DFT results

## amorphous SiO2 with free surface OH in reconstructed form, with HCl added at 2.8 per nm², recoil ejection of H2O from the surface, single trajectory, 1.018 eV kick to the whole H2O along the outward normal, not covalently bound, O 0.83 Å below the topmost atom, 1.45 nm² surface cell at 0 K
r²SCAN molecular dynamics results
remark: may be off, as the trajectory didn't conserve energy well; a learned potential made the glass
attractive force drawing H2O back to the surface after 16.3 fs: 0.16 eV/Å
attractive force drawing H2O back to the surface after 32.8 fs: 0.12 eV/Å
attractive force drawing H2O back to the surface after 49.3 fs: 0.22 eV/Å
attractive force drawing H2O back to the surface after 68.8 fs: 0.18 eV/Å
attractive force drawing H2O back to the surface after 88.3 fs: 0.20 eV/Å
attractive force drawing H2O back to the surface after 109.3 fs: 0.23 eV/Å